{"compound": "MoSn3Se8", "space_group": "P3m1", "method": "PBEsol+DMFT", "max. long-lived d moment (PM state) [μ_B]": 0.921, "largest instantaneous d-electron local moment [μ_B]": 2.088, "quasiparticle mass enhancement 1/Z": 1.807}
{"compound": "Sc2MnPt9", "space_group": "P4/mmm", "method": "PBEsol+DMFT", "max. long-lived d moment (PM state) [μ_B]": 3.998, "largest instantaneous d-electron local moment [μ_B]": 4.093}
{"compound": "RhPd4Zn5", "space_group": "P4/mmm", "method": "PBEsol+DMFT", "max. long-lived d moment (PM state) [μ_B]": 0.028, "largest instantaneous d-electron local moment [μ_B]": 0.989, "quasiparticle mass enhancement 1/Z": 1.017}
{"compound": "CsCrTe2", "space_group": "R3m", "system": "+0.5% biaxial strain in the (0001) plane", "method": "PBEsol+DMFT", "max. long-lived d moment (PM state) [μ_B]": 3.403, "largest instantaneous d-electron local moment [μ_B]": 3.598}
{"compound": "LaMnPtGe2", "space_group": "I-4m2", "method": "PBEsol+DMFT", "max. long-lived d moment (PM state) [μ_B]": 3.261, "largest instantaneous d-electron local moment [μ_B]": 3.468}
{"compound": "CaFeOTe", "space_group": "P21/m", "system": "ε_biax = +2% in the (001) plane, all other strains zero", "method": "PBEsol+DMFT", "max. long-lived d moment (PM state) [μ_B]": 3.776, "largest instantaneous d-electron local moment [μ_B]": 3.810}
{"compound": "Co4Ni3Ir", "space_group": "P2/m", "method": "PBEsol+DMFT", "max. long-lived d moment (PM state) [μ_B]": 1.015, "largest instantaneous d-electron local moment [μ_B]": 1.677, "quasiparticle mass enhancement 1/Z": 2.332}
{"compound": "Ta2Ru3CrN6", "space_group": "C2/m", "method": "PBEsol+DMFT", "max. long-lived d moment (PM state) [μ_B]": 1.000, "largest instantaneous d-electron local moment [μ_B]": 2.065, "quasiparticle mass enhancement 1/Z": 1.559}